DFT results

Q: What does HSE06 give for trigonal In3AuCo (P3m1, trigonal)?
A: The calculated energy gap is 0.00 eV.

Task: estimate the HSE06 result for orthorhombic Pb3Ge2Se2Te3 (Imm2, orthorhombic).
Answer: calculated energy gap 0.84 eV

Q: What does HSE06 give for trigonal Cd3SSe2 (P31m, trigonal)?
A: The calculated energy gap is 1.67 eV.

Task: estimate the DD-RSH-CAM+SOC result for tetragonal Zn2CdMgO4 (P-42m, tetragonal).
Answer: calculated energy gap 3.78 eV